Calculated properties

When the reaction Si-H* + InEt3 → Si-InEt2* + C2H6 (ligand exchange on a hydrogen-ended surface) on H-saturated Si(100)-2×1 (two H per dimer, one on each Si) (1.18 nm² cell) is calculated with r²SCAN+rVV10 (remark: not checked against measurements), the transition-state energy above the adsorbed reactants is 0.87 eV, the TS energy relative to isolated reactants is 0.17 eV, the reverse barrier height measured from the adsorbed product state is 1.87 eV and the overall barrier E_b (biggest climb from any state to a downstream state, up to and including desorption) is 0.87 eV.
We ran ωB97M-V//r²SCAN+rVV10 on the reaction N-HfCl3* + NH3 → N-HfCl2(NH2)* + HCl (co-reactant's ligand exchange; following N-H* + HfCl4 → N-HfCl3* + HCl; the grafted Hf is bonded to one N and three NH2 of the surface) on β-Si3N4 (0001) surface with NH2 and NH densities of 6.0 and 6.0 nm⁻², respectively (1.50 nm² cell) (remark: r2SCAN+rVV10 missed its lab check on barriers) and found that its forward activation energy, maximum minimum-to-transition-state rise is 1.34 eV.
When the reaction O-Zr(C5H5)(NMe2)2* + NH3 → O-Zr(NH2)(NMe2)2* + CpH (co-reactant's ligand exchange; following O-H* + ZrCp(NMe2)3 → O-Zr(C5H5)(NMe2)2* + HNMe2; the grafted Zr is bonded to one O of the surface) on α-cristobalite SiO2(101) with 4.9 single silanols per nm² (1.63 nm² cell) is calculated with rev-vdW-DF2//r²SCAN+rVV10 (remark: r2SCAN+rVV10 missed its lab check on barriers; a barrierless path may exist; a higher saddle may lie on the way), the transition-state energy above the adsorbed reactants is 1.53 eV, the TS energy relative to isolated reactants is 0.89 eV, the reverse barrier height measured from the adsorbed product state is 0.37 eV and the overall barrier E_b (biggest climb from any state to a downstream state, up to and including desorption) is 1.66 eV.
When the etch step (*Ge)2GeF2 + Br(g) → (*Ge)GeBrF2 + *Ge• (Br• breaking the Ge-Ge back bond; once the site has reacted with 1 F2) on Ge(100)-(2×1), with one F on each dimer atom (1.28 nm² cell) is calculated with r²SCAN+rVV10 (remark: this method missed its lab check on barriers; no saddle was found; semilocal DFT tends to lower or remove radicals' barriers), the transition-state energy relative to the initial state of the path is 0.00 eV.
We ran HSE06-D3(BJ)//r²SCAN+rVV10 on the reaction O-H* + O-Mg(OH)* → (O)2Mg* + H2O (condensation; following O-H* + MgCp2 → O-Mg(C5H5)* + CpH and then O-Mg(C5H5)* + H2O → O-Mg(OH)* + CpH; the grafted Mg is bonded to two O and one OH of the surface) on hydroxylated monoclinic HfO2(-111), with 2.3 terminal OH and 2.3 bridging OH per nm² (1.31 nm² cell) (remark: not checked against measurements) and found that its energy barrier is 1.44 eV, its reverse barrier height measured from the adsorbed product state is 0.04 eV and its overall barrier E_b (biggest climb from any state to a downstream state, up to and including desorption) is 2.67 eV.